{"formula": "4H-SiC", "case": "magnesium–carbon complex (Mg_Si–C_Si), 4H polytype, charge +1, Cs symmetry, atom: the defect's C, with 3 C as neighbours", "xc": "r2SCAN", "remark": "the ground state's spin is unsure", "maximum eigenvalue of the atom's 3×3 on-site Hessian block (all other atoms frozen) [eV/Å²]": 42.2, "on-site force constant along the intermediate principal axis (all other atoms fixed) [eV/Å²]": 28.4, "self-force constant along the softest principal axis with the rest of the lattice frozen [eV/Å²]": 16.6}
{"formula": "MgO", "case": "boron–boron complex (B_Mg–B_Mg), charge +2, Ci symmetry, atom: one of the defect's two B, with 3 O and 3 Mg as neighbours", "xc": "r2SCAN", "maximum eigenvalue of the atom's 3×3 on-site Hessian block (all other atoms frozen) [eV/Å²]": 45.3, "on-site force constant along the intermediate principal axis (all other atoms fixed) [eV/Å²]": 38.8, "self-force constant along the softest principal axis with the rest of the lattice frozen [eV/Å²]": 17.6}
{"formula": "rhombohedral perovskite LaAlO3", "case": "vacancy–silicon complex (V_Al–Si_Al), charge -2, C1 symmetry, atom: the defect's Si, with 6 O as neighbours", "xc": "r2SCAN", "maximum eigenvalue of the atom's 3×3 on-site Hessian block (all other atoms frozen) [eV/Å²]": 35.6, "on-site force constant along the intermediate principal axis (all other atoms fixed) [eV/Å²]": 21.6, "self-force constant along the softest principal axis with the rest of the lattice frozen [eV/Å²]": 21.4}
{"formula": "m-ZrO2", "case": "nitrogen–gallium complex (N_O–Ga_Zr), charge +4, at a 3-fold site of O, C1 symmetry, atom: the defect's N, with 2 O and 1 Ga as neighbours", "xc": "r2SCAN", "remark": "the structure may be metastable in r2SCAN", "maximum eigenvalue of the atom's 3×3 on-site Hessian block (all other atoms frozen) [eV/Å²]": 68.2, "on-site force constant along the intermediate principal axis (all other atoms fixed) [eV/Å²]": 59.3, "self-force constant along the softest principal axis with the rest of the lattice frozen [eV/Å²]": 8.13}